Calculated properties

compound, symmetry, system, method, remark, ⁷³Ge A-tensor principal component with the smallest absolute value [MHz], intermediate-magnitude principal value of the ⁷³Ge hyperfine tensor [MHz], largest-magnitude principal value of the ⁷³Ge hyperfine tensor [MHz]
germanium, -, "substitutional platinum impurity (PtGe), at the measured lattice, charge -1, spin 1/2, about Cs symmetry, nucleus: Ge with 4 Ge at 2.44 to 2.46 Å, 3.87 Å from the atom with the most spin, mean of 2 alike", HSE06 hybrid DFT, "sensitive to the k-mesh; rough, as it's sensitive to the k-mesh; the isotropic part lacks core polarization", -11.9, -12.1, -15.4
rutile GeO2, P42/mnm, "As on Ge's site next to N on O's site, charge +1, spin 1/2, about Cs symmetry, nucleus: Ge with 5 O at 1.86 to 1.88 Å and 1 N at 1.97 Å, 1.97 Å from the atom with the most spin", HSE06 hybrid DFT, the isotropic part lacks core polarization, 11.1, 11.1, 12.3